| formula | symmetry | case | theory | remark | result |
|---|---|---|---|---|---|
| Hf3Si2 | P4/mbm | Au substituting for Hf (4-fold site), 1 in 24 | TM | - | mean density of states in a window of roughly ±0.4 eV centred on EF 0.606 states/eV per atom |
| ordered InP0.125As0.75Sb0.125 | Fmm2 | neutral P-on-In antisite (next to 4 As), supercell of 32 atoms | r2SCAN+D3(BJ)-ATM | - | net spin magnetization integrated over the cell 0.000 Bohr magnetons; maximum local spin moment 0.000 Bohr magnetons |
| Cu7Si | Fm-3m | Ge incorporated on the Si sublattice, 1 of 4 replaced | r2SCAN+SOC | - | mean density of states in a window of roughly ±0.4 eV centred on EF 0.265 states/eV per atom |
| Ru5NiAl6 | P4/mmm | Fe incorporated on the Ru sublattice (site 3 of 3), 1 of 20 replaced | AM05 | doubtful | net spin magnetization integrated over the cell 2.19 Bohr magnetons |
| Y4RhNi | C2/c | - | HSE06 hybrid DFT | - | calculated band gap Eg 0.00 eV |
| B2 RhGa | Pm-3m | neutral Rh vacancy defect, supercell of 32 atoms | r2SCAN meta-GGA | - | average outward movement of the atoms coordinating the defect site -0.105 Å; maximum host-atom displacement 0.105 Å |
| ZrCu3 | P63/mmc | - | optB88-vdW | - | calculated band gap Eg 0.00 eV |
| ScSCl | Pmmn | - | evGW0@PBEsol | - | calculated Eg^dir 4.127 eV |